germanium disulfide [P41212]; GW (G₀W₀@HSE06); calculated Eg^dir 4.155 eV